Calculated properties

r2SCAN+U+rVV10 run on MnInO(AsO₄) (C2/c, monoclinic) finished: largest atomic magnetic moment = 4.12 Bohr magnetons, μ_0M_s = 0.00 T, energy of the lowest non-ferromagnetic order relative to the ferromagnetic state = -4 meV per magnetic atom
DFT-r2SCAN run on TiMo₄Ga₂ (R-3m, rhombohedral) (remark: the magnetic order is undecided) finished: largest atomic magnetic moment = 0.35 Bohr magnetons, μ_0M_s = 0.05 T, magnitude of the spin polarization at the Fermi level = 5 %, energy of the lowest non-ferromagnetic order relative to the ferromagnetic state = 2 meV per magnetic atom
DFT-HSE06 run on Mg₃IrO₆ (R-3, rhombohedral) finished: largest atomic magnetic moment = 1.29 Bohr magnetons, μ_0M_s = 0.00 T, energy of the lowest non-ferromagnetic order relative to the ferromagnetic state = -30 meV per magnetic atom
DFT-r2SCAN run on Mg2Nb3VN6 (P63/mcm) (remark: the magnetic order is undecided) finished: largest atomic magnetic moment = 0.83 Bohr magnetons, μ_0M_s = 0.00 T, magnitude of the spin polarization at the Fermi level = 0.00 %, energy of the lowest non-ferromagnetic order relative to the ferromagnetic state = -4 meV per magnetic atom
DFT-r2SCAN run on Ni3Pd2 (R-3m) finished: largest atomic magnetic moment = 1.05 Bohr magnetons, μ_0M_s = 0.57 T, magnitude of the spin polarization at the Fermi level = 61 %
r2SCAN+rVV10 run on FeP₃N₆ (C2, monoclinic) finished: largest atomic magnetic moment = 3.70 Bohr magnetons, μ_0M_s = 0.00 T, energy of the lowest non-ferromagnetic order relative to the ferromagnetic state = -38 meV per magnetic atom
r2SCAN+U run on NiPd2O3 (Cm) finished: largest atomic magnetic moment = 1.69 Bohr magnetons, μ_0M_s = 0.01 T, magnitude of the spin polarization at the Fermi level = 16 %, energy of the lowest non-ferromagnetic order relative to the ferromagnetic state = -88 meV per magnetic atom
DFT-r2SCAN run on BaAlO2(O2) (P-1) (remark: the magnetic order is undecided) finished: largest atomic magnetic moment = 0.30 Bohr magnetons, μ_0M_s = 0.06 T, energy of the lowest non-ferromagnetic order relative to the ferromagnetic state = -31 meV per magnetic atom
DFT-r2SCAN run on La₁₅Ni₈O₃₂ (Cm, monoclinic) (remark: the magnetic order is undecided) finished: largest atomic magnetic moment = 1.48 Bohr magnetons, μ_0M_s = 0.14 T, magnitude of the spin polarization at the Fermi level = 100 %, energy of the lowest non-ferromagnetic order relative to the ferromagnetic state = -8 meV per magnetic atom
r2SCAN+U+rVV10 run on BiCo₂GaO₅ (Cmcm, orthorhombic) finished: largest atomic magnetic moment = 2.57 Bohr magnetons, μ_0M_s = 0.00 T, energy of the lowest non-ferromagnetic order relative to the ferromagnetic state = -14 meV per magnetic atom
DFT-r2SCAN run on CrNi8Si2 (Immm) finished: largest atomic magnetic moment = 2.29 Bohr magnetons, μ_0M_s = 0.00 T, magnitude of the spin polarization at the Fermi level = 0.00 %, energy of the lowest non-ferromagnetic order relative to the ferromagnetic state = -18 meV per magnetic atom
r2SCAN+rVV10 run on RhNb₂O₇ (P2₁/c, monoclinic) (remark: the magnetic order is undecided) finished: largest atomic magnetic moment = 0.41 Bohr magnetons, μ_0M_s = 0.09 T, magnitude of the spin polarization at the Fermi level = 17 %, energy of the lowest non-ferromagnetic order relative to the ferromagnetic state = 0.0 meV per magnetic atom
DFT-PBEsol run on LaThCo2Ni8 (P6/mmm) finished: largest atomic magnetic moment = 1.15 Bohr magnetons, μ_0M_s = 0.30 T, magnitude of the spin polarization at the Fermi level = 38 %, energy of the lowest non-ferromagnetic order relative to the ferromagnetic state = 13 meV per magnetic atom
DFT-r2SCAN run on Cr₄B (P-4m2, tetragonal) finished: largest atomic magnetic moment = 2.43 Bohr magnetons, μ_0M_s = 0.00 T, magnitude of the spin polarization at the Fermi level = 0.00 %
r2SCAN+rVV10 run on RuSi₂O₇ (P2, monoclinic) finished: largest atomic magnetic moment = 0.69 Bohr magnetons, μ_0M_s = 0.00 T, magnitude of the spin polarization at the Fermi level = 0.00 %
DFT-HSE06 run on YMoO₃ (Pnma, orthorhombic) finished: largest atomic magnetic moment = 1.57 Bohr magnetons, μ_0M_s = 0.00 T, energy of the lowest non-ferromagnetic order relative to the ferromagnetic state = -123 meV per magnetic atom